First-principles data

Crystal	System	Functional	Remark	Initial-state contribution to the In 1s binding energy shift from the average over In atoms in the defect-free film [eV]	Initial-state In 1s core-level binding energy shift relative to the same atom in the defect-free structure [eV]
amorphous InGaZnO4 (cooled at 3 K/ps)	In atom (bonded to 5 O and 1 H; to 5 O without the defect; 2.04 Å from the defect) at interstitial H (charge -1; as H on metal; nearest metals In at 1.9 Å, In at 2.0 Å, Ga at 2.7 Å, Ga at 2.8 Å and Zn at 3.0 Å)	DFT (r2SCAN)	not checked against measurements; a learned potential made the glass; usually not the lowest form at this charge; without the cell's charged background, about 0.2 eV higher per unit of positive charge; with the core hole its sign may differ	0.17	0.04